Calculated properties

We ran hybrid DFT (HSE06) on the KAlS₂(001) surface (space group C2/c, no. 15) (film thickness 10.1 Å) and found that its ⟨d_NN⟩ is 2.454 angstrom, its distance between the top and bottom atomic planes of the slab is 9.020 angstrom and its minimum atomic pair distance r_min is 2.093 angstrom.
We ran DFT (r2SCAN) on the Sc₂Pd₂Sn(100) surface (space group P4/mbm, no. 127) (film thickness 3.7 Å) and found that its ⟨d_NN⟩ is 2.729 angstrom, its distance between the top and bottom atomic planes of the slab is 2.507 angstrom and its minimum atomic pair distance r_min is 2.649 angstrom.
We ran DFT (r2SCAN) on the CaRuAsF(100) surface (space group P4/nmm, no. 129) (film thickness 6.0 Å) and found that its ⟨d_NN⟩ is 2.331 angstrom, its distance between the top and bottom atomic planes of the slab is 4.250 angstrom and its minimum atomic pair distance r_min is 2.287 angstrom.
When a nanosheet of SiS (space group Cmc2₁, no. 36) (2 ML) is calculated with r2SCAN+D3(BJ), the ⟨d_NN⟩ is 2.151 angstrom, the thickness between the outermost atoms is 10.87 angstrom and the average layer-to-layer distance is 6.807 angstrom.
When the (11-20) surface of Ti2SnN (space group R3m) (9.2 Å film) is calculated with DFT (r2SCAN), the ⟨d_NN⟩ is 2.224 angstrom, the distance between the top and bottom atomic planes of the slab is 8.273 angstrom and the minimum atomic pair distance r_min is 1.925 angstrom.
When the Sc₅Co₄Pd(110) surface (space group P4/mmm, no. 123) (film thickness 8.7 Å) is calculated with DFT (r2SCAN), the ⟨d_NN⟩ is 2.605 angstrom, the distance between the top and bottom atomic planes of the slab is 6.874 angstrom and the minimum atomic pair distance r_min is 2.469 angstrom.
When the Mg₂Ni₃As(101̄0) surface (space group P6₃/mmc, no. 194) (film thickness 4.3 Å) is calculated with DFT (r2SCAN), the ⟨d_NN⟩ is 2.468 angstrom, the distance between the top and bottom atomic planes of the slab is 2.954 angstrom and the minimum atomic pair distance r_min is 2.335 angstrom.
When the (110) surface of Nb8Ir (space group I4/mmm) (13.7 Å film) is calculated with DFT (r2SCAN), the ⟨d_NN⟩ is 2.774 angstrom, the distance between the top and bottom atomic planes of the slab is 11.36 angstrom and the minimum atomic pair distance r_min is 2.732 angstrom.
We ran DFT (r2SCAN) on the (11-20) surface of SrRhF6 (space group R-3m) (10.8 Å film) and found that its ⟨d_NN⟩ is 1.998 angstrom, its distance between the top and bottom atomic planes of the slab is 9.960 angstrom and its minimum atomic pair distance r_min is 1.877 angstrom.
We ran DFT (PBEsol) on a (110) surface slab of V₂MoMn (roughly 8 Å in thickness, outermost Mn sites occupied by Hf) and found that its ⟨d_NN⟩ is 2.498 angstrom, its thickness between the outermost atoms is 7.071 angstrom and its shortest interatomic distance between a substituted site and the remainder of the film is 2.639 angstrom.
We ran DFT (r2SCAN) on the InSbSnS(112̄0) surface (space group R3m, no. 160) (film thickness 9.5 Å) and found that its ⟨d_NN⟩ is 2.628 angstrom, its distance between the top and bottom atomic planes of the slab is 7.893 angstrom and its minimum atomic pair distance r_min is 2.524 angstrom.
We ran DFT (r2SCAN) on the BaScSn(100) surface (space group P4/nmm, no. 129) (film thickness 7.4 Å) and found that its ⟨d_NN⟩ is 3.177 angstrom, its distance between the top and bottom atomic planes of the slab is 5.599 angstrom and its minimum atomic pair distance r_min is 2.899 angstrom.
We ran DFT (r2SCAN) on the Sc₃InN₄(100) surface (space group Pmmn, no. 59) (film thickness 8.0 Å) and found that its ⟨d_NN⟩ is 2.153 angstrom, its distance between the top and bottom atomic planes of the slab is 6.543 angstrom and its minimum atomic pair distance r_min is 2.062 angstrom.
We ran DFT (PBEsol) on the Sn₅Se₄(010) surface (space group P2₁/c, no. 14) (film thickness 8.5 Å) and found that its ⟨d_NN⟩ is 2.681 angstrom, its distance between the top and bottom atomic planes of the slab is 7.054 angstrom and its minimum atomic pair distance r_min is 2.628 angstrom.
We ran DFT (r2SCAN) on the In₂SbSe(110) surface (space group P4/mmm, no. 123) (film thickness 8.9 Å) and found that its ⟨d_NN⟩ is 2.892 angstrom, its distance between the top and bottom atomic planes of the slab is 6.141 angstrom and its minimum atomic pair distance r_min is 2.823 angstrom.
We ran DFT (PBEsol) on the Au₅Zn₄Ge(101) surface (space group P4/mmm, no. 123) (film thickness 6.3 Å) and found that its ⟨d_NN⟩ is 2.587 angstrom, its distance between the top and bottom atomic planes of the slab is 7.622 angstrom and its minimum atomic pair distance r_min is 2.552 angstrom.